Simulation summary

## Al2NP (space group #31)
TASK results
orientationally averaged effective hole mass (harmonic average): 0.434 m₀